Simulation summary

formula & symmetry & theory & remark & net magnetization [μB per atom] \\
\hline
scheelite-type barium molybdate & - & r2SCANh & - & 0.00 \\
K$_{2}$Te$_{2}$ (potassium ditelluride) & P6$_{3}$/mmc & r2SCAN meta-GGA & - & 0.00 \\
Mn$_{2}$VGe & Fm-3m & r2SCAN meta-GGA & - & 1.23 \\
MgSb$_{2}$Te$_{4}$ & R-3m & r2SCAN meta-GGA & - & 0.00 \\
Mg2CdZnS4 & I-42m & r2SCANh & - & 0.00 \\
ScNiGa & Pnma & r2SCAN meta-GGA & - & 0.00 \\
Li$_{2}$NbOF$_{5}$ & Cm & r2SCAN+rVV10 & - & 0.00 \\
pyrochlore yttrium dititanate & Fd-3m & DFT (PBEsol) & - & 0.00 \\
Ti$_{5}$Te$_{8}$ & C2/m & r2SCAN meta-GGA & - & 0.00 \\
Ba$_{2}$V$_{5}$O$_{9}$ & P4/mmm & r2SCAN meta-GGA & the magnetic order is undecided & 0.00 \\
LuU$_{2}$O$_{2}$Se$_{3}$ & I4/mmm & r2SCAN meta-GGA & the magnetic order is undecided & 0.61 \\
CaAl$_{2}$O(BO$_{3}$)$_{2}$ & R-3c & r2SCAN meta-GGA & - & 0.00 \\
Ba(N$_{3}$)Cl & P2$_{1}$/m & HSE06 hybrid DFT & - & 0.00 \\
alpha-bismuth(III) oxide & P2$_{1}$/c & r2SCAN meta-GGA & - & 0.00 \\
LaMn6Sn2Ge4 & P6/mmm & r2SCAN meta-GGA & the magnetic order is undecided & 0.00 \\
SrBiO3 & P21/c & r2SCAN+rVV10 & - & 0.00 \\
MnSn4Se5 & I4 & r2SCAN meta-GGA & - & 0.00 \\
Nd$_{2}$Ir & Pnma & r2SCAN meta-GGA & 4f moments left out & 0.00 \\
PbMgI$_{4}$ & P2/m & r2SCAN+rVV10 & - & 0.00 \\
Sc$_{6}$Co$_{5}$ & Immm & r2SCAN meta-GGA & - & 0.00 \\
Y4PtS2 & Cmcm & r2SCAN+rVV10 & the magnetic order is undecided & 0.06 \\
Zr$_{4}$RhAg & P4/mmm & r2SCAN meta-GGA & - & 0.00 \\
ZnInPS & R3m & r2SCAN meta-GGA & - & 0.00 \\
Pd$_{15}$WSe$_{32}$ & P-1 & r2SCAN meta-GGA & - & 0.00 \\
CeHf7O16 & P1 & HSE06 hybrid DFT & - & 0.00 \\
LuNi2Si2 & I4/mmm & r2SCAN meta-GGA & - & 0.00 \\
Sc$_{2}$MgHg & Fm-3m & r2SCAN meta-GGA & the magnetic order is undecided & 0.00 \\
hcp thallium metal & - & r2SCAN+rVV10 & - & 0.00 \\
ZrAuIn & F-43m & r2SCAN meta-GGA & - & 0.00 \\
Ca$_{3}$HgN & Pm-3m & r2SCAN meta-GGA & - & 0.00 \\
Zn2MnTa2O8 & C2/c & r2SCAN meta-GGA & - & 0.00 \\
In7SbSe20 & Cm & r2SCAN+rVV10 & - & 0.00 \\